Calculated properties

triclinic C₁₀H₁₄Cu₂N₄O₈ (P1̄, No. 2) by r2SCAN+rVV10 => electrons per atom (filled shells, N 2p) 3.3, band centre from the valence band top (filled shells, N 2p) -5.73 eV, electrons per atom (filled shells, H 1s) 0.5, band centre from the valence band top (filled shells, H 1s) -6.84 eV
Sc3Bi2Se (Fddd) by r²SCAN => electrons per atom (filled shells, Sc 3d) 1.8, band centre from the Fermi level (filled shells, Sc 3d) -2.67 eV, electrons per atom (filled shells, Bi 6s) 1.7, band centre from the Fermi level (filled shells, Bi 6s) -11.47 eV, electrons per atom (filled shells, Bi 6p) 4.0, band centre from the Fermi level (filled shells, Bi 6p) -2.90 eV
rhombohedral Tl₂SrSnO₆ (R3, No. 146) by r²SCAN => electrons per atom (filled shells, Sn 5p) 0.9, band centre from the valence band top (filled shells, Sn 5p) -3.04 eV, electrons per atom (filled shells, O 2p) 5.0, band centre from the valence band top (filled shells, O 2p) -1.66 eV
monoclinic La₂Os₂Ge₂C (C2/m, No. 12) by r²SCAN => electrons per atom (filled shells, Ge 4s) 1.4, band centre from the Fermi level (filled shells, Ge 4s) -9.09 eV, electrons per atom (filled shells, Ge 4p) 2.8, band centre from the Fermi level (filled shells, Ge 4p) -3.23 eV, electrons per atom (filled shells, C 2p) 3.0, band centre from the Fermi level (filled shells, C 2p) -4.57 eV
Ca3Mo2Si4O14 (C2/c) by r2SCAN+U => electrons per atom (filled shells, Mo 4d) 4.1, band centre from the valence band top (filled shells, Mo 4d) -3.05 eV, electrons per atom (filled shells, Si 3p) 0.9, band centre from the valence band top (filled shells, Si 3p) -6.85 eV, electrons per atom (filled shells, O 2p) 5.2, band centre from the valence band top (filled shells, O 2p) -4.89 eV
Au2Ga2Sn (P63/mmc) by r²SCAN => electrons per atom (filled shells, Au 5d) 9.5, band centre from the Fermi level (filled shells, Au 5d) -5.58 eV, electrons per atom (filled shells, Ga 4s) 1.3, band centre from the Fermi level (filled shells, Ga 4s) -6.35 eV, electrons per atom (filled shells, Ga 4p) 2.0, band centre from the Fermi level (filled shells, Ga 4p) -4.02 eV
monoclinic Pt₈Ge₂B (C2/m, No. 12) by r²SCAN => electrons per atom (filled shells, B 2p) 2.5, band centre from the Fermi level (filled shells, B 2p) -5.42 eV
monoclinic Ce₂Te₇O₁₇Cl₂ (P2/c, No. 13) by r²SCAN => electrons per atom (filled shells, Ce 5d) 1.4, band centre from the valence band top (filled shells, Ce 5d) -3.31 eV, electrons per atom (filled shells, Ce 4f) 0.9, band centre from the valence band top (filled shells, Ce 4f) -1.85 eV, electrons per atom (filled shells, Te 5s) 1.4, band centre from the valence band top (filled shells, Te 5s) -8.20 eV
hexagonal Sc₃MnAl₃Ge₂ (P6̄2m, No. 189) by r²SCAN => electrons per atom (filled shells, Ge 4s) 1.3, band centre from the Fermi level (filled shells, Ge 4s) -9.23 eV, electrons per atom (filled shells, Ge 4p) 3.2, band centre from the Fermi level (filled shells, Ge 4p) -3.21 eV
orthorhombic Cr₂Pd₈Si (Immm, No. 71) by r²SCAN => electrons per atom (filled shells, Cr 3d) 4.8, band centre from the Fermi level (filled shells, Cr 3d) -1.67 eV, electrons per atom (filled shells, Pd 4d) 9.3, band centre from the Fermi level (filled shells, Pd 4d) -2.91 eV, electrons per atom (filled shells, Si 3p) 2.6, band centre from the Fermi level (filled shells, Si 3p) -4.54 eV
tetragonal CaSc₂Ni₃ (P4/mmm, No. 123) by r²SCAN => electrons per atom (filled shells, Sc 3d) 2.0, band centre from the Fermi level (filled shells, Sc 3d) -2.11 eV, electrons per atom (filled shells, Ni 3d) 9.0, band centre from the Fermi level (filled shells, Ni 3d) -1.83 eV
monoclinic CaYbAt₄ (P2/m, No. 10) by r2SCAN+rVV10 => electrons per atom (filled shells, Yb 5d) 1.5, band centre from the valence band top (filled shells, Yb 5d) -6.42 eV, electrons per atom (filled shells, Yb 4f) 14, band centre from the valence band top (filled shells, Yb 4f) -0.07 eV, electrons per atom (filled shells, At 6p) 5.4, band centre from the valence band top (filled shells, At 6p) -4.04 eV
tetragonal ordered Zr₀.₇₅Ti₀.₂₅Au (P4mm, No. 99) by r²SCAN => electrons per atom (filled shells, Zr 4d) 3.1, band centre from the Fermi level (filled shells, Zr 4d) -1.97 eV, electrons per atom (filled shells, Ti 3d) 2.8, band centre from the Fermi level (filled shells, Ti 3d) -1.34 eV, electrons per atom (filled shells, Au 5d) 9.6, band centre from the Fermi level (filled shells, Au 5d) -5.13 eV
triclinic WTe₃SeBr (P1̄, No. 2) by r2SCAN+rVV10 => electrons per atom (filled shells, W 5d) 5.1, band centre from the valence band top (filled shells, W 5d) -2.65 eV, electrons per atom (filled shells, Te 5s) 1.9, band centre from the valence band top (filled shells, Te 5s) -11.19 eV, electrons per atom (filled shells, Te 5p) 3.9, band centre from the valence band top (filled shells, Te 5p) -3.17 eV
tetragonal La₃Ni₄P₄O₂ (I4/mmm, No. 139) by r²SCAN => electrons per atom (filled shells, P 3p) 3.7, band centre from the Fermi level (filled shells, P 3p) -4.08 eV, electrons per atom (filled shells, O 2p) 4.6, band centre from the Fermi level (filled shells, O 2p) -3.72 eV
orthorhombic ScMg₅Ga₆ (Immm, No. 71) by r²SCAN => electrons per atom (filled shells, Sc 3d) 2.1, band centre from the Fermi level (filled shells, Sc 3d) -1.86 eV, electrons per atom (filled shells, Ga 4s) 1.4, band centre from the Fermi level (filled shells, Ga 4s) -6.15 eV, electrons per atom (filled shells, Ga 4p) 2.7, band centre from the Fermi level (filled shells, Ga 4p) -2.99 eV